Computed values

We ran r²SCAN on an O atom (bonded to 1 In, 1 Ga and 1 Zn; 2.84 Å from the defect) at an O vacancy holding one H (charge +1; as H on metal; the missing O was bonded to 1 In, 1 Ga and 1 Zn; nearest metals Zn at 1.9 Å, In at 2.2 Å, Zn at 2.7 Å, Ga at 2.9 Å and In at 3.2 Å) in underdense amorphous InGaZnO4 of density 5.24 g/cm³ (remark: not checked against measurements; a learned potential made the glass; without the cell's charged background, about 0.2 eV higher per unit of positive charge; with the core hole its sign may differ) and found that its initial-state O 1s binding energy relative to the average for oxygen in the defect-free film is 0.23 eV and its defect-induced initial-state shift in the O 1s binding energy of the same atom is 0.25 eV.
When an O atom (bonded to 1 In and 2 Zn; 3.69 Å from the defect) at interstitial H (charge -1; as a hydroxyl; nearest metals Zn at 2.6 Å, In at 2.6 Å, In at 2.7 Å, Ga at 2.8 Å and Ga at 3.1 Å) in amorphous In-Ga-Zn oxide (In:Ga:Zn = 4:2:3) is calculated with r²SCAN (remark: not checked against measurements; a learned potential made the glass; it may ionize in a larger cell; metals trap two of the electrons, and in HSE06 such forms are almost never as stable as charge +1; without the cell's charged background, about 0.2 eV higher per unit of positive charge; with the core hole its sign may differ), the initial-state O 1s binding energy relative to the average for oxygen in the defect-free film is -0.34 eV and the defect-induced initial-state shift in the O 1s binding energy of the same atom is 0.11 eV.
When an O atom (bonded to 3 In and 1 Zn; 2.69 Å from the defect) at an O vacancy holding two H (charge +2; as one H on metal and a hydroxyl; the missing O was bonded to 3 In and 1 Zn; nearest metals Zn at 1.8 Å, In at 2.1 Å, In at 2.4 Å, In at 2.4 Å and Ga at 3.8 Å) in a-InGaZnO (In:Ga:Zn = 2:1:1) is calculated with r²SCAN (remark: not checked against measurements; a learned potential made the glass; without the cell's charged background, about 0.2 eV higher per unit of positive charge; with the core hole its sign may differ), the initial-state O 1s binding energy relative to the average for oxygen in the defect-free film is 0.39 eV and the defect-induced initial-state shift in the O 1s binding energy of the same atom is 0.45 eV.
We ran r²SCAN on an O atom (bonded to 2 Ga and 1 Zn; 3.38 Å from the defect) at an O vacancy (charge +2; the missing O was bonded to 1 In, 1 Ga and 1 Zn; nearest metals Zn at 2.4 Å, In at 2.5 Å, Ga at 2.8 Å, Zn at 3.1 Å and Zn at 3.3 Å) in amorphous In-Ga-Zn oxide (In:Ga:Zn = 1:3:2) (remark: not checked against measurements; a learned potential made the glass; without the cell's charged background, about 0.2 eV higher per unit of positive charge; with the core hole its sign may differ) and found that its initial-state O 1s binding energy relative to the average for oxygen in the defect-free film is -0.66 eV and its defect-induced initial-state shift in the O 1s binding energy of the same atom is -0.39 eV.
We ran r²SCAN on an O atom (bonded to 3 Ga; 2.94 Å from the defect) at an O vacancy holding one H (charge +1; as H on metal; the missing O was bonded to 1 In and 2 Ga; nearest metals Ga at 2.1 Å, In at 2.3 Å, Ga at 2.7 Å, Ga at 3.3 Å and In at 3.5 Å) in amorphous In-Ga-O with In:Ga = 3:1 (remark: not checked against measurements; a learned potential made the glass; without the cell's charged background, about 0.2 eV higher per unit of positive charge; with the core hole its sign may differ) and found that its initial-state O 1s binding energy relative to the average for oxygen in the defect-free film is 0.03 eV and its defect-induced initial-state shift in the O 1s binding energy of the same atom is -0.01 eV.
When an O atom (bonded to 2 In and 1 Ga; 3.19 Å from the defect) at an O vacancy (charge 0; the missing O was bonded to 1 In and 2 Ga; nearest metals Ga at 1.6 Å, In at 1.6 Å, Ga at 2.7 Å, Ga at 3.0 Å and In at 3.2 Å) in amorphous In-Ga-O with In:Ga = 1:1 is calculated with r²SCAN (remark: not checked against measurements; a learned potential made the glass; with the core hole its sign may differ), the initial-state O 1s binding energy relative to the average for oxygen in the defect-free film is -0.34 eV and the defect-induced initial-state shift in the O 1s binding energy of the same atom is 0.06 eV.
When an O atom (bonded to 2 Ga and 2 Zn; 3.08 Å from the defect) at an O vacancy holding one H (charge +1; as H on metal; the missing O was bonded to 1 Ga and 3 Zn; nearest metals Zn at 1.5 Å, Zn at 2.1 Å, Zn at 2.1 Å, Ga at 2.4 Å and Zn at 3.4 Å) in amorphous Ga-Zn oxide (Ga:Zn = 1:5) is calculated with r²SCAN (remark: not checked against measurements; a learned potential made the glass; without the cell's charged background, about 0.2 eV higher per unit of positive charge; with the core hole its sign may differ), the initial-state O 1s binding energy relative to the average for oxygen in the defect-free film is 0.67 eV and the defect-induced initial-state shift in the O 1s binding energy of the same atom is -0.10 eV.
When an O atom (bonded to 1 In and 3 Zn; 3.63 Å from the defect) at interstitial H (charge -1; as H on metal; nearest metals Ga at 1.5 Å, In at 2.3 Å, Zn at 2.5 Å, Zn at 2.5 Å and Zn at 3.1 Å) in a-InGaZnO (In:Ga:Zn = 1:1:4) is calculated with r²SCAN (remark: not checked against measurements; a learned potential made the glass; usually not the lowest form at this charge; includes a lasting rearrangement of the glass; without the cell's charged background, about 0.2 eV higher per unit of positive charge; with the core hole its sign may differ), the initial-state O 1s binding energy relative to the average for oxygen in the defect-free film is 0.32 eV and the defect-induced initial-state shift in the O 1s binding energy of the same atom is 0.07 eV.